Simulation summary

Crystal; Space group; System; Theory; Remark; Result
ZrCu2Zn; Fm-3m; -; PET-MAD-S 1.6 (machine-learned potential); without LO-TO splitting; maximum zone-center phonon frequency (no LO-TO splitting) 227 cm^-1
Y2H2ClI3; P3m1; -; DFT-LDA; without LO-TO splitting; maximum zone-center phonon frequency (no LO-TO splitting) 1058 cm^-1
In2PdLaSi; Imm2; -; hybrid DFT (HSE06); -; D(E) averaged from about 0.2 eV below to about 0.2 eV above E_F 0.197 states/eV per atom
Zn2SiGeSe6; R3; -; HSE06+D3(BJ); -; theoretical E_gap 1.02 eV
Zn2Pt3PdSc4; Cm; -; DFT (PBEsol); -; mean atomic volume 17.6 Å³/atom
GaAuBi2; R3m; at 1.5 GPa; hybrid DFT (HSE06); -; mean atomic volume 31.2 Å³/atom
MnCuYGe2; I-4m2; -0.75% uniaxial strain along [110]; r²SCAN+rVV10; -; theoretical E_gap 0.00 eV
ThRbCsGeS4; P2/m; -; hybrid DFT (HSE06); -; mean distance between the germanium site and the 6 closest atoms 2.828 angstrom
chalcopyrite InAgSe2; -; -1.5% uniaxial strain along [110]; GAM; -; lowest ω_opt(Γ) (< 0 if imaginary) 30.97 cm^-1
SnGaTi4; P-6m2; -; HSE12s; without LO-TO splitting; maximum zone-center phonon frequency (no LO-TO splitting) 321 cm^-1
Cd5SrSe6; C2/m; -; optB88-vdW; doubtful: it includes the strain energy of another functional's geometry; formation energy from the elements -0.78 eV per atom
YAlGa; P-6m2; -; DFT (r2SCAN); -; "basal-plane resistivity scaling figure of merit (ρ_0λ) 16.27 10⁻¹⁶ Ω m²; ρ_0λ along c 11.26 10⁻¹⁶ Ω m²"